Calculated properties

At the PW91 level, a 2D slab of tin disulfide (in-plane strain: +3%, biaxial) shows a lowest optical phonon at the zone centre (negative if imaginary) of 182.5 cm⁻¹.
At the PET-OMat-S (machine-learned potential) level, CaIr2As2 (I4/mmm) shows a lowest optical phonon at the zone centre (negative if imaginary) of 88.75 cm⁻¹.
According to PET-MAD-S 1.6 (machine-learned potential), ordered Sn0.5Ge0.5Se0.5Te0.5 (Pmm2) (+1.5% equibiaxial strain in (001), other strain components zero) has a lowest optical phonon at the zone centre (negative if imaginary) of -55.34 cm⁻¹.
According to PBEsol, Li4PH (I41/a) has a lowest optical phonon at the zone centre (negative if imaginary) of 99.11 cm⁻¹, a mean electronic relative permittivity of 6.704 and a long-wavelength refractive index (mean over directions) of 2.589.
According to LDA, Al2AsBi (P3m1) has a lowest optical phonon at the zone centre (negative if imaginary) of 45.44 cm⁻¹.
At the PET-OMat-S (machine-learned potential) level, Sr2PdO3 (Immm) (+3.6% equibiaxial strain in (001), other strain components zero) shows a lowest optical phonon at the zone centre (negative if imaginary) of -71.51 cm⁻¹.
At the LDA level, ordered Mg0.5Cd0.25Zn0.25O (P4/mmm) ((001) biaxial strain, ε = +3%) shows a lowest optical phonon at the zone centre (negative if imaginary) of -33.00 cm⁻¹.
According to PBEsol, TaSiC2 (R3m) has a lowest optical phonon at the zone centre (negative if imaginary) of 137.8 cm⁻¹.
At the CHGNet 0.3.0 (machine-learned potential) level, L10 NiFe ((001) biaxial strain, ε = +0.5%) shows a lowest optical phonon at the zone centre (negative if imaginary) of 120.6 cm⁻¹.
At the EAM (force field) level, TiCu (P-6m2) (remark: doubtful: it relaxed to a cell whose proportions differ from the given one's by over 8%) shows a lowest optical phonon at the zone centre (negative if imaginary) of 116.9 cm⁻¹.
According to PBE, ordered Mg0.5Zn0.5Se (R-3m) (+1% strain applied along the [0001] axis) has a lowest optical phonon at the zone centre (negative if imaginary) of 36.54 cm⁻¹.
According to PET-OMat-S (machine-learned potential), SrCaAsBr (Pmm2) (fixed SrCaAsI cell) has a lowest optical phonon at the zone centre (negative if imaginary) of 47.43 cm⁻¹.
At the rev-vdW-DF2 level, alpha-tin monoxide (P4/nmm) ((001) biaxial strain, ε = +1.2%) shows a lowest optical phonon at the zone centre (negative if imaginary) of 108.7 cm⁻¹.
At the PBEsol level, WC-type vanadium nitride (under uniaxial strain of +3% in the [1-100] direction, other dimensions fixed) shows a lowest optical phonon at the zone centre (negative if imaginary) of 548.0 cm⁻¹.
According to PET-OMAD-S (machine-learned potential), Sn2Hf3Ge5 (R3m) has a lowest optical phonon at the zone centre (negative if imaginary) of -26.07 cm⁻¹.
According to SevenNet-0 (machine-learned potential), In2GaP3 (Cc) has a lowest optical phonon at the zone centre (negative if imaginary) of 65.95 cm⁻¹.
At the r2SCAN level, calcite-type iron borate (R-3c) (remark: not the ground state) shows a lowest optical phonon at the zone centre (negative if imaginary) of 202.2 cm⁻¹.
At the r2SCAN level, a 2D slab of germanium telluride (in-plane strain: -1%, biaxial) shows a lowest optical phonon at the zone centre (negative if imaginary) of 62.99 cm⁻¹.
At the MACE-MPA-0 (machine-learned potential) level, LaYCO (R3m) shows a lowest optical phonon at the zone centre (negative if imaginary) of 97.79 cm⁻¹.
According to PBEsol, KAl4O6I (P6/mmm) has a lowest optical phonon at the zone centre (negative if imaginary) of -89.81 cm⁻¹.
According to PBEsol, InGaAlSb3 (Imm2) (+4.5% shear deformation between [010] and [100]) has a lowest optical phonon at the zone centre (negative if imaginary) of 40.70 cm⁻¹.
At the SevenNet-0 (machine-learned potential) level, CuZnNI (R3m) shows a lowest optical phonon at the zone centre (negative if imaginary) of -47.32 cm⁻¹.
According to PET-OMat-S (machine-learned potential), HfGeN2 (C2/m) has a lowest optical phonon at the zone centre (negative if imaginary) of -158.6 cm⁻¹.
At the PET-OMat-S (machine-learned potential) level, LuFePt (Imma) shows a lowest optical phonon at the zone centre (negative if imaginary) of 83.82 cm⁻¹.
According to MACE-MPA-0 (machine-learned potential), HfZr2Se6 (Immm) has a lowest optical phonon at the zone centre (negative if imaginary) of 33.23 cm⁻¹.
At the PBEsol level, hexagonal sodium phosphide (fixed Na3As cell) shows a lowest optical phonon at the zone centre (negative if imaginary) of 79.94 cm⁻¹.
According to PET-OMat-S+D3(BJ) (machine-learned potential), Bi2In4SeTe8 (Cm) has a lowest optical phonon at the zone centre (negative if imaginary) of 18.65 cm⁻¹.
At the r2SCAN level, NaGaSe2 (I4/mcm) shows a lowest optical phonon at the zone centre (negative if imaginary) of 63.95 cm⁻¹.
At the PBEsol level, lanthanum copper oxyselenide (P4/nmm) (+3% equibiaxial strain in (001), other strain components zero) shows a lowest optical phonon at the zone centre (negative if imaginary) of 16.54 cm⁻¹, a mean electronic relative permittivity of 8.407 and a long-wavelength refractive index (mean over directions) of 2.900.
According to PBEsol, NiHI (P63/mmc) has a lowest optical phonon at the zone centre (negative if imaginary) of -320.5 cm⁻¹.
According to PET-OMat-S+D3(BJ) (machine-learned potential), beta-gallium selenide ((0001) biaxial strain, ε = -0.8%) has a lowest optical phonon at the zone centre (negative if imaginary) of 18.04 cm⁻¹.
According to PBE+D3(BJ), LiCuBr2 (P-4m2) (+1.5% biaxial strain in the (001) plane) has a lowest optical phonon at the zone centre (negative if imaginary) of 72.44 cm⁻¹, a mean electronic relative permittivity of 4.116 and a long-wavelength refractive index (mean over directions) of 2.029.